Calculated properties

GGA-PBEsol run on Al4SbP3 (P-43m) finished: bulk modulus K = 76 GPa